Simulation summary

At the r²SCAN level, Nb$_2$RhPd in P4/mmm, #123 shows a ρλ along the worst axis of 7.51 ×10⁻¹⁶ Ω m².
According to r²SCAN, TaW$_2$Si$_6$ in C222, #21 has a ρλ along the worst axis of 51.6 ×10⁻¹⁶ Ω m².
At the r²SCAN level, Ta2Se in C2/m shows a ρλ along the worst axis of 28.8 ×10⁻¹⁶ Ω m².
According to r²SCAN, Sc$_4$NiIr$_3$ in I4/mmm, #139 has a ρλ along the worst axis of 21.0 ×10⁻¹⁶ Ω m².
At the r²SCAN level, Y$_3$Rh$_5$Si$_2$ in P4/mbm, #127 shows a ρλ along the worst axis of 78.1 ×10⁻¹⁶ Ω m².
According to r²SCAN, YScPt6 in P4/mmm has a ρλ along the worst axis of 12.8 ×10⁻¹⁶ Ω m².
According to r²SCAN, Sc4MgZnGa2 in R-3m has a ρλ along the worst axis of 23.3 ×10⁻¹⁶ Ω m².
At the r²SCAN level, ZrPt9Zn2 in P4/mmm shows a ρλ along the worst axis of 19.4 ×10⁻¹⁶ Ω m².
According to r²SCAN, La$_6$RuIr$_2$Pt in R3, #146 has a ρλ along the worst axis of 36.7 ×10⁻¹⁶ Ω m².
At the r²SCAN level, VRh$_4$Al$_5$ in P4/mmm, #123 shows a ρλ along the worst axis of 64.2 ×10⁻¹⁶ Ω m².
At the r²SCAN level, Sr$_2$Au$_6$GaSi in R$\bar{3}$m, #166 shows a ρλ along the worst axis of 25.9 ×10⁻¹⁶ Ω m².
According to r²SCAN, BaSr$_4$Nb$_5$O$_{15}$ in P4/mmm, #123 has a ρλ along the worst axis of 17.7 ×10⁻¹⁶ Ω m².